First-principles data

1. Ru(acac)3 adsorbed on Ru(0001), with a quarter layer of O in hcp hollows (2×2), coverage 0.57 × 10¹⁴ cm⁻², molecular state: rev-vdW-DF2 (remark: partly dissociated, with a bond stretched by over 18%) shortest bond from adsorbate Ru to surface O 2.01 Å